{"compound": "bcc copper", "method": "rSCAN", "remark": "doubtful: it includes the strain energy of another functional's geometry", "ΔE vs. FCC [meV/atom]": 30.31}
{"compound": "Xe (xenon)", "space_group": "No. 225", "system": "input structure in space group R-3m", "method": "MS0", "ΔE vs. FCC [meV/atom]": 0.00}
{"compound": "bcc Ar", "space_group": "Im-3m", "method": "LDA (VWN)", "remark": "doubtful: it includes the strain energy of another functional's geometry", "ΔE vs. FCC [meV/atom]": 2.35}
{"compound": "Rn", "space_group": "Fm-3m", "system": "started as R-3m", "method": "rVV10", "ΔE vs. FCC [meV/atom]": 0.02, "Poisson's ratio (Voigt–Reuss–Hill average)": 0.290}
{"compound": "body-centered cubic elemental ruthenium", "method": "RPA@r2SCAN", "ΔE vs. FCC [meV/atom]": 447.6}